Computed values

We ran r2SCAN+U on BiCrTiO6 (P42nm) and found that its Bi 6s orbital occupancy per atom is 1.0, its Bi 6s-band center vs. VBM (occupied states) is -9.82 eV, its Bi 6p orbital occupancy per atom is 1.0, its Bi 6p-band center vs. VBM (occupied states) is -5.24 eV, its Cr 3d orbital occupancy per atom is 4.0 and its Cr 3d-band center vs. VBM (occupied states) is -2.35 eV.